Calculated properties

According to optB88-vdW, Mg substituting for In (site 2 of 4) in In4Al4P3As5 (space group Cm) (1 in 8) (remark: doubtful: it includes the strain energy of another functional's geometry) has a substitution energy of -0.26 eV.
According to PBEsol, a hafnium-for-vanadium substitution (Hf_V) in monoclinic lanthanum vanadate (1 of 4 replaced) has a substitution energy of 1.25 eV.
At the PBEsol level, a neutral vacancy on the chromium sublattice (V_Cr) (next to 8 Al and 6 Cr) in CrAl (space group Pnma, orthorhombic) (32 atoms/cell) (remark: doubtful: the moment doesn't fit the electron count, so bands are partly filled on this k-mesh) shows a total spin moment per cell of 5.449 μB and a largest on-site spin moment of 1.861 μB.
According to AM05, a platinum-for-nickel substitution (Pt_Ni) (site 2 of 3) in Ti4RuNi3 (space group P4/mmm, tetragonal) (1 of 12 replaced) has an average DOS within approximately ±0.4 eV of the Fermi level of 1.213 states/eV per atom.
At the r2SCAN level, Mg substituting for Zn in Cu6ZnO8 (space group Fm-3m) (1 in 4) shows an average DOS within approximately ±0.4 eV of the Fermi level of 0.449 states/eV per atom.
According to r2SCAN, AlGa5P2As4 (space group C2/m, monoclinic) has a calculated bandgap energy of 0.00 eV.
According to r²SCAN+SOC, the BaSrF2(11-20) surface (space group R-3m, rhombohedral) (8.8 Å thick film) has an average DOS within approximately ±0.2 eV of the Fermi level of 0.318 states/eV per atom.
At the v2-sregTM level, TaRu3 (space group P6_3/mmc, hexagonal) shows an average DOS within approximately ±0.2 eV of the Fermi level of 1.187 states/eV per atom.
At the r2SCAN level, a nitrogen-for-boron substitution (N_B) (9-fold site) in ZrNbB2 (space group C2, monoclinic) (1 of 14 replaced) shows a substitution energy of 1.01 eV.
At the WC level, a slab cut parallel to the (11-20) plane of Fe3CoNi (roughly 7 Å in thickness, outermost Fe sites occupied by Al) shows a work function Φ of 4.08 eV.
According to BEEF-vdW, an yttrium-for-hafnium substitution (Y_Hf) in ferroelectric orthorhombic hafnium oxide (with 6.25% yttrium) has a calculated largest gap near EF of 4.414 eV and a calculated occupied-unoccupied gap of 0.000 eV. Experimentally, undoped HfO2 (monoclinic, P21/c) has a band gap of 5.7 eV.
According to SevenNet-0 (machine-learned potential), a neutral vacancy on the sulfur sublattice (V_S) in Mo2SSe2Te (space group P3m1, trigonal) (supercell size: 24 atoms, reference: pure elements) (remark: doubtful: it includes the strain energy of another functional's geometry) has an energy of formation of 2.88 eV.
At the r²SCAN-L level, TiV3O8 (space group P1, triclinic) shows an average DOS within approximately ±0.4 eV of the Fermi level of 0.301 states/eV per atom, a spin polarisation in the vicinity of the Fermi level of 97.49 % and a largest on-site spin moment of 1.202 μB.
At the r2SCAN level, the Sr2Pt2GaAl(1 1 0) surface (space group Ibam, orthorhombic) (11.4 Å thick film) shows a calculated bandgap energy of 0.00 eV.
At the HSE06 level, Ni8Sb (space group I4/mmm, tetragonal) shows an average DOS within approximately ±0.4 eV of the Fermi level of 0.378 states/eV per atom, a spin polarisation in the vicinity of the Fermi level of -29.47 % and a largest on-site spin moment of 0.697 μB.
At the optB88-vdW level, Ni substituting for Hf in Hf2Si (space group I4/mcm) (25% Ni) shows an average DOS within approximately ±0.4 eV of the Fermi level of 0.703 states/eV per atom.
According to HSE06, a slab cut parallel to the (10-10) plane of ScCoGe (around 11 Å in thickness, indices relative to the ordered structure's axes, outermost Sc exchanged for Hf) has an average DOS within approximately ±0.2 eV of the Fermi level of 0.256 states/eV per atom and a spin polarisation in the vicinity of the Fermi level of 4.87 %.
According to HSE06, NaMg2InSe4 (space group I-42m) has a lattice parameter a of 6.241 Å and a unit-cell edge length c of 11.67 Å.
At the HSE06 level, Cd4MgHgZn2Te8 (space group Imm2) shows a formation energy referenced to the Amm2 phases of Cd2HgZnTe4 and Cd2MgZnTe4 of 0.572 meV/atom.
At the PBEsol level, V9Se8 (space group P1, triclinic) shows a cell volume per atom of 16.2 Å³ per atom.
According to PBEsol, RbSbO2 (space group C2/c, monoclinic) has a cell volume per atom of 20.7 Å³ per atom.
According to PBEsol, the Ti2TaC2N(10-10) surface (space group P-3m1, trigonal) (10.6 Å thick film) has a surface energy σ of 3.78 J/m2.
According to HSE06, the (10-10) surface of Mg6PtAg2 (space group P-3m1) (8.1 Å film) has a calculated bandgap energy of 0.00 eV.
According to PBEsol+DMFT, Ni3PdCu (space group Cmcm, orthorhombic) has a largest lasting magnetic moment of any d shell in the paramagnetic regime of 0.446 μB, a largest instantaneous d-shell magnetic moment of 1.034 μB and a ratio of the quasiparticle effective mass to the band mass of 2.486.
According to HSE06, Hf substituting for Ta in VTaO4 (space group I41md) (1 in 6) has a calculated largest gap near EF of 1.198 eV, a calculated occupied-unoccupied gap of 1.198 eV, a total spin moment per cell of 11 μB and a largest on-site spin moment of 1.863 μB.
At the PBEsol level, neutral interstitial phosphorus (P_i) in Ga6NP5 (space group C222, orthorhombic) (24 atoms/cell) shows a total spin moment per cell of 1 μB and a largest on-site spin moment of 0.130 μB.
According to HSE06, Nb4SbSe8 (space group F-43m, cubic) (remark: doubtful: it includes the strain energy of another functional's geometry) has a formation energy of -0.78 eV/atom.
At the LDA level, a neutral vacancy on the sulfur sublattice (V_S) in tavorite-type HFeSO5 (space group C2/c, monoclinic) (32 atoms/cell) (remark: not the ground state; doubtful: the moment doesn't fit the electron count, so bands are partly filled on this k-mesh) shows a calculated occupied-unoccupied gap of 0.000 eV.
According to r2SCAN, the Zn5S2SeTe2(0 1 0) surface (space group Cm, monoclinic) (8.1 Å thick film) has a surface energy σ of 0.35 J/m2.
According to r2SCAN, neutral gallium on the aluminum site (Ga_Al) (site 2 of 2) in GaAlSb2 (space group C222, orthorhombic) (supercell size: 24 atoms, reference: pure elements) has an energy of formation of 0.07 eV.
At the r2SCAN level, a (11-20) film of La4N2O (about 9 Å thick (on the ordered crystal's own axes), with Gd for the outermost La) (remark: doubtful: the cell isn't fully relaxed) shows a work function Φ of 2.75 eV.
According to PBEsol, the K2NaBi(10-10) surface (space group P6_3/mmc, hexagonal) (4.9 Å thick film) has a surface energy σ of 0.28 J/m2.